First-principles data

HfNb$_{2}$O$_{7}$ (No. 205), at the lattice parameters of HfV$_{2}$O$_{7}$
functional: r2SCAN
mean distance to the nearest neighbour: 1.846 Å
mean distance from the Nb site to its 4 nearest neighbours: 1.840 Å

ordered Mg$_{0.2}$Cd$_{0.8}$Te (No. 160)
functional: r2SCAN
hole mass (harmonic mean over directions): 0.272 m_e

CaTaVO6 (Cm)
functional: PBEsol+U
remark: doubtful
mean electron effective mass: 2.52 electron masses

MgPb$_{3}$SnS$_{5}$ (No. 160)
functional: PBEsol
shear modulus (Hill average): 31.82 GPa
Young's modulus (Hill average): 81.68 GPa
elastic constant C11: 97.57 GPa
elastic constant C12: 39.02 GPa
elastic constant C13: 49.09 GPa
elastic constant C33: 96.87 GPa

Sr3W2O9 (R-3m)
functional: PBEsol
lowest optical phonon at the zone centre (negative if imaginary): -78.69 cm⁻¹
mean electronic relative permittivity: 4.923
long-wavelength refractive index (mean over directions): 2.219
birefringence (extraordinary less ordinary index): -0.122

ordered CdS$_{0.2}$Te$_{0.4}$Se$_{0.4}$ (No. 1)
functional: HSE06
highest zone-centre vibration of the computed cell: 254.6 cm⁻¹
energy of mixing from Cd5STe4 and Cd5SSe4 in the I-4 structure: 6.540 meV/atom

Fe$_{3}$InAl$_{2}$ (No. 123)
functional: PBEsol
elastic constant C13: 84.55 GPa
elastic constant C33: 141.2 GPa
elastic constant C44: 99.56 GPa
largest spin moment on one atom: 2.013 μB
Poisson's ratio (Hill average): 0.254
longitudinal speed of sound in a polycrystal: 5.473 km/s

ordered Sc$_{0.5}$Al$_{0.5}$N (No. 160), at 16 GPa
functional: LDA
theoretical band gap: 3.00 eV